At the MS-B86bl level, copper at the cadmium position (Cu_Cd) (site 2 of 2) in BeCd3O4 in Pmn2_1 (1 in 12) shows a computed widest gap near the Fermi level of 0.296 eV and a computed gap between filled and empty levels of 0.296 eV.
According to DFT-PBEsol, Fe4PdNi5 in Pmmm has a net moment of 1.4 μB per atom.
At the PET-OMAD-S (machine-learned potential) level, Sc6Zn5Si in Cmmm shows an energy of formation of -0.5 eV per atom.
According to RS-DDH, RhAsS in Pca2_1 has a computed widest gap near the Fermi level of 1.501 eV and a computed gap between filled and empty levels of 1.501 eV. Measurements on RhAsS (phase not stated) find a band gap of 1.2 eV.
According to DFT-r2SCAN, a (110)-oriented W4Mo3 surface in C2/m (4.3 Å film) has a work function of 4.6 eV.
At the DFT-PBEsol level, SrIn2SnO6 in R-3 (remark: without LO-TO splitting) shows a top optical phonon of 556 cm⁻¹.
At the DFT-HSE06 level, a (100)-oriented Mn3Al2B2 surface in Cmmm (5.7 Å film) shows a computed band gap of 0.0 eV.
According to HSE06+D3(BJ), a two-dimensional structure of NdBr3 in Cmcm (1 layer) has a net moment of 0.8 μB per atom.
At the DFT-r2SCAN level, a (010)-oriented SrAu2SnS4 surface in I222 (7.6 Å film) shows an electron affinity of 4.0 eV.
At the DFT-PBEsol level, Zr substituting for Tm in TmPtSb in F-43m (1 in 8) shows a substitution energy of -0.5 eV.
At the DFT-r2SCAN level, Ba6Sr5CaMg4 in C2/m shows a density of 2.932 g/cm³, a mean distance to the nearest neighbour of 3.802 Å, a lattice constant a of 8.496 Å, a lattice constant b of 21.96 Å, a lattice constant c of 8.496 Å and a β of the conventional cell of 90.13 °.
At the DFT-r2SCAN level, a (110)-oriented MgHfNi2Bi2 surface in I-42d (8.7 Å film) shows a surface energy of 1.2 J/m².
According to OFR2, Hf8Ni4As3P in Cm (remark: doubtful: it includes the strain energy of another functional's geometry) has an energy of mixing from Hf2NiP and Hf2NiAs in the P21/m structure of 2.060 meV/atom.
According to optB88-vdW, platinum at the palladium position (Pt_Pd) (site 2 of 3) in NbPd5 in C2/m (20% Pt) has a density of states within about 0.4 eV of the Fermi level of 0.828 states/eV per atom.
According to optB86b-vdW+SOC, FeIr3 in Pm-3m has a density of states within about 0.4 eV of the Fermi level of 1.215 states/eV per atom and a largest orbital moment on one atom, in size of 0.059 μB.
According to DFT-HSE06, a (001)-oriented Ir2Rh surface in Immm (16.2 Å film) (remark: doubtful: it includes the strain energy of another functional's geometry) has a surface energy of 3.6 J/m².